Formula & Symmetry & Theory & Remark & Result \\
\hline
Zr6PdIn & Pm-3 & DFT-LDA & - & mean atomic volume 19.9 Å³/atom \\
wurtzite-derived BeSiN2 & - & GGA-PBEsol & without LO-TO splitting & highest Γ-point phonon frequency 929 cm-1 \\
IrNaF6 & R-3m, rhombohedral & HSE06 hybrid DFT & - & maximum atom-resolved spin moment 1.119 μB \\
AlGa2As2Sb5 & R3m, rhombohedral & HSE06 hybrid DFT & - & computed E_gap 0.00 eV \\